HfPdCuGa (F-43m), (110) surface, 4.4 Å film by HSE06 hybrid DFT (remark: doubtful: it includes the strain energy of another functional's geometry) → surface energy σ 1.6 J/m²
TaRu₂RhAl₂ (P4mm, tetragonal), neutral missing rhodium atom (site 1 of 2), 48-atom supercell, referenced to the pure elements by PET-OMat-S (machine-learned potential) → energy of formation 2.6 eV
V₂IrTe₆ (010) (C2/m, monoclinic), slab thickness = 7.9 Å by DFT (PBEsol) → surface energy σ 0.9 J/m²
VMn₂Al₅ (100) (I4/mmm, tetragonal), slab thickness = 7.6 Å by DFT (PBEsol) → work function 4.6 eV
YScTa₂N₄O₂ (Cm, monoclinic) by DFT-LDA (remark: doubtful: it includes the strain energy of another functional's geometry) → E_mix (ref. YTaN₂O and ScTaN₂O, both Ima2) 4.734 meV per atom
FePt₅Zn₄ (101) (P4/mmm, tetragonal), slab thickness = 11.1 Å by HSE06 hybrid DFT → net magnetization 0.4 μ_B/atom
Fe₃Co (100) (P4/nmm, tetragonal), slab thickness = 5.6 Å by HSE06 hybrid DFT → work function 3.5 eV
KHBr₂ (P6₃/mmc, hexagonal) by optPBE-vdW → direction-averaged hole mass mh (harmonic mean) 1.566 m_0
Ti₂CuH₂ (100) (I4/mmm, tetragonal), slab thickness = 4.7 Å by optB88-vdW → work function 3.8 eV
Ni3S2 (R32), (0001) surface, 9.3 Å film by DFT-LDA (remark: doubtful: it includes the strain energy of another functional's geometry) → surface energy σ 1.8 J/m²
Cs3SbTe3 (R3m), Zn substituting for Sb, 1 in 4 by HSE06 hybrid DFT → substitution energy E_sub 0.6 eV
MgScZn3 (P21/m), neutral Zn vacancy (9-fold site), 40-atom cell by HSE06 hybrid DFT → D(E) averaged from about 0.4 eV below to about 0.4 eV above EF 0.397 states/eV per atom